{"formula": "ThPt2", "sg": "I4/mmm, No. 139", "xc": "DFT (PBEsol)", "resistivity anisotropy ρ_max/ρ_min": 1.53, "ρ_el-ph (T = 300 K, lowest-resistivity direction) [micro-ohm cm]": 5.19, "300 K nanowire resistivity for a square cross section 8 nm on a side [micro-ohm cm]": 18.5, "Drude scattering time τ at 300 K [fs]": 31.5, "Drude plasma frequency ω_p from PBEsol [eV]": 5.14, "ρ_ph(77 K) from Ziman's resistivity formula [micro-ohm cm]": 1.17}